Task: estimate the HSE result for GaAlNP (R3m).
Answer: elastic constant C33 286.1 GPa, elastic constant C44 58.29 GPa, Poisson's ratio (Hill average) 0.263, Vickers hardness (empirical estimate) 10.29 GPa, longitudinal speed of sound in a polycrystal 7.420 km/s and transverse speed of sound in a polycrystal 4.210 km/s

Task: estimate the GGA-PBEsol result for In₄Sb₃Bi (P-43m) (+1.5% biaxial strain in the (001) plane) (remark: without LO-TO splitting).
Answer: highest zone-center phonon frequency 165 cm⁻¹